First-principles data

| Compound | Space group | Case | Theory | Result |
|---|---|---|---|---|
| monoclinic Ru3OsTe4Se4 | C2/m | +0.75% uniaxial strain along [100] | MACE-MPA-0 (machine-learned potential) | energy relative to the unstrained cell 0.379 meV/atom; uniaxial stress, positive in tension 0.751 GPa |
| Cd4HgTe2Se3 | Cm | +1.5% biaxial strain in the (100) plane | DFT-r2SCAN | energy relative to the unstrained cell 2.976 meV/atom; mean in-plane stress, positive in tension 1.087 GPa |
| monoclinic Cd2Zr3O8 | C2/m | +1.5% biaxial strain in the (010) plane, other dimensions held | DFT-r2SCAN | energy relative to the unstrained cell 4.948 meV/atom; mean in-plane stress, positive in tension 3.914 GPa |
| α-Y2Si2O7 | - | +1% uniaxial strain along [001] | DFT-r2SCAN | energy relative to the unstrained cell 0.579 meV/atom; uniaxial stress, positive in tension 1.532 GPa |